Calculations on Tl$_2$Ag$_2$TeS (P2$_1$/m) with HSE06 yield a calculated electronic band gap of 1.1 eV.

Calculations on barium osmium iridium boride (Ba$_2$Os$_3$IrB$_4$) (P$\bar{4}$m2) with Meep, on r2SCAN yield a wire-grid PER at 248 nm of 44.6 dB and a wire-grid polarizer transmittance at 248 nm of 42 %.